Computed values

According to PBEsol, BaPtSn3 in I4mm (on the lattice of BaPtGe3) has a resistivity times mean free path, ρλ (along c) of 21.62 10⁻¹⁶ Ω m².